Simulation summary

| Formula | Space group | Case | Theory | Remark | Result | observed |
|---|---|---|---|---|---|---|
| GaSi₃Se(011̄2) | #164 | - | r2SCAN+rVV10 | may be polar | surface energy γ 1.3 J m-2 | - |
| Co6Al5Ge | Cmmm | - | r2SCAN | - | atomic volume 11 Å³/atom | - |
| BaFe₃PtSb₁₂ | #148 | - | r2SCAN | - | G 70 GPa; elastic modulus 167 GPa | - |
| V₂Be₃Si | #166 | - | r2SCAN | - | intrinsic resistivity at 300 K 13 μΩ-cm | - |
| Sc₂TcH₆ | #225 | - | r2SCAN | - | E_f -0.6 eV/atom | - |
| K₅Na₂Mg₇H₈F₁₃ | #115 | - | TASK | - | calculated TASK band gap indirectness (E_dir − Eg) 0.70 eV | - |
| CuPdPt₂O₆ | #65 | temperature: 300 | Boltzmann equation in PET-OMat, on a structure that the potential relaxed and DFT didn't | - | fractional contribution of the wave-like channel to κph at T = 300 K from the BTE using a machine-learning potential (MLP) 0.95 %; relative weight of the four-phonon channel in the scattering of phonons that carry heat, from MLIP-based Boltzmann transport at 300 K 4.0 %; phonon mean free path at 50% cumulative lattice thermal conductivity at 300 K (BTE, machine-learning potential) 63.9 nm; MLIP lattice thermal conductivity in the a direction at 300 K from the phonon BTE 19.01 W/m·K; bb component of the lattice thermal conductivity tensor at 300 K (BTE with MLIP force constants) 14.33 W/m·K; c-axis lattice thermal conductivity at 300 K from the Boltzmann transport equation with a machine-learned potential 43.88 W/m·K | - |
| GeSi₁₁C₁₂ | #6 | - | r2SCAN | - | E_f -0.2 eV/atom | - |
| V₆SiAs | #200 | - | r2SCAN+rVV10 | - | formation energy ΔEcp relative to the most competing phases -6 meV per atom; Fermi-level density of states 1.11 per eV per atom | - |
| Zr₄BeB₇ | #187 | - | r2SCAN | - | G 213 GPa; elastic modulus 486 GPa | - |
| NaSr₃Ta₄O₁₂ | #204 | - | r2SCAN | - | net magnetization 0.0 μ_B/atom | - |
| TaON (tantalum oxide nitride) | #29 | - | r2SCAN | - | calculated VBM–CBM gap 2.5 eV | TaON (P21/c): band gap = 2.5 eV (approximate value) |
| Ge₄TeO₁₁(010) | #2 | - | r2SCAN | - | surface energy γ 1.0 J m-2 | - |
| CuSn₂Bi₃ | #44 | - | r2SCAN+rVV10 | - | density 7.50 g cm⁻³; formation energy ΔEcp relative to the most competing phases 172 meV per atom; cohesive energy per atom 2.95 eV/atom; Fermi-level density of states 0.16 per eV per atom | - |
| ScIn2Ga3O9 | P63cm | - | HSE06 | - | calculated VBM–CBM gap 3.9 eV | - |
| Sc₃InTe₆ | #146 | temperature: 900, bands: hse06, carriers: holes, doping: 19 | r2SCAN's bands fitted to HSE06's (with spin-orbit coupling) | - | Eg used (HSE06+SOC) 0.42 eV | - |